Simulation summary

| formula | symmetry | case | functional | result |
|---|---|---|---|---|
| SSiTh | I4/mmm | P on the S site (P_S), 1 in 10 | DFT (PBEsol) | DOS near EF (about ±0.4 eV) 0.236 states/eV per atom |
| Fe-Co-Pt-Ni compound FeCo3PtNi3 | P-4m2 | - | DFT (PBE) | DOS near EF (about ±0.4 eV) 1.118 states/eV per atom; degree of spin polarisation around EF -50.44 %; largest on-site spin moment 2.639 μB |